DFT results

monoclinic MnPt₆Al₅ intermetallic [C2/m, No. 12] by DFT-r2SCAN -> ΔEf -0.97 eV/atom
tetragonal La₂MgPt₄Zn₃ intermetallic [P4̄m2, No. 115] by DFT-r2SCAN -> magnitude of the Mg quadrupole coupling constant 0.606 MHz, highest Mg NQR frequency 0.182 MHz
Ta2AuC [P63/mmc] by DFT-r2SCAN -> interband imaginary permittivity ε″ at 0.5 eV 22, interband imaginary permittivity ε″ at 0.75 eV 24, interband imaginary permittivity ε″ at 1 eV 22, interband imaginary permittivity ε″ at 1.25 eV 23, interband imaginary permittivity ε″ at 1.5 eV 22, interband imaginary permittivity ε″ at 2 eV 19
tetragonal calcium silver fluoride (CaAg₂F₁₂) [P4̄m2, No. 115] by r2SCAN+rVV10 -> ΔE(VB1–VB2) 0.00 eV
tetragonal Hf₂Ni₂Ir intermetallic [P4/mbm, No. 127] by DFT-r2SCAN -> magnitude of the Ni quadrupole coupling constant 34.9 MHz, highest Ni NQR frequency 17.7 MHz
monoclinic Sr₂Ru₂Ge₂C [C2/m, No. 12] by DFT-r2SCAN -> interband imaginary permittivity ε″ at 3 eV 10, interband imaginary permittivity ε″ at 5 eV 5.9
trigonal barium strontium manganese oxide (Ba₄SrMn₂O₉) [P321, No. 150] by r2SCAN+U -> splitting between the top valence band and the next same-spin band 0.03 eV
hexagonal CaCu₂Sn intermetallic [P6₃/mmc, No. 194] by DFT-r2SCAN -> number of electrons in occupied 3d states per Cu atom 9.8, occupied Cu 3d band center relative to the Fermi level -3.30 eV, number of electrons in occupied 5s states per Sn atom 1.5, occupied Sn 5s band center relative to the Fermi level -8.07 eV, number of electrons in occupied 5p states per Sn atom 3.9, occupied Sn 5p band center relative to the Fermi level -2.93 eV